| crystal | symmetry | theory | index of refraction (n) | optical birefringence |
|---|---|---|---|---|
| Ruddlesden-Popper SrLa₂Al₂O₇ | I4/mmm | r2SCAN, of the electrons alone, at long wavelengths | 2.014 | 0.000 |